Calculations on VBr⁻ → Br⁻ + V (gas phase) with ωB97M-V//ωB97X-D3(BJ) (remark: not checked against measurements; a ground state's spin is unsure) yield a 0 K dissociation energy of 1.58 eV.
With r2SCAN+rVV10, we obtain for the etch step (*O)3SiCl + Cl2(g) → (*O)2SiCl2 + *OCl (Cl2 breaking the Si-O back bond) on α-cristobalite SiO$_{2}$(101) at a single-silanol coverage of 4.9 groups/nm² (1.63 nm² cell) a slab HOMO energy vs. vacuum before the reaction step of -8.23 eV, a vacuum-aligned LUMO level of the starting slab of -1.58 eV and a change in surface-normal dipole per cell at the TS vs. the pre-reaction surface (outward positive) of -0.10 e Å.